Calculated properties

SOGGA11-X predicts that Al6TeO12 (R-3) has a calculated minimum direct band gap of 8.029 eV.
PBEsol gives Mg4ZrNbFe2Rh8 (I4/mmm) an average volume per atom of 15 Å³ per atom.
r2SCAN gives calcium lead selenide (CaPb2Se3) (I4/mmm) a ΔEf of -1.2 eV/atom.
HSE06 gives RuPdNi2B2 (Fmm2) (remark: doubtful: it includes the strain energy of another functional's geometry) a ΔEf of -0.1 eV/atom.
r2SCAN+rVV10 gives P4Se2S3 (C2/c) (remark: doubtful: it includes the strain energy of another functional's geometry) a ΔEf of -0.1 eV/atom.
BEEF-vdW gives the Sc-Rh-Co compound Sc3RhCo2 (I4/mmm) a total magnetic moment per atom of 0.0 μ_B/atom.
r2SCAN gives the Pd-Pb compound Pd2Pb (P6_3/mmc) ((0001) plane strained biaxially by -2%) an E(ε) − E(0) of 12.19 meV per atom and a mean in-plane stress σ∥ (positive = tensile) of -5.467 GPa.
r2SCAN gives the Y-Ru-Ag compound Y2Ru3Ag (R-3m) a ΔEf of -0.2 eV/atom.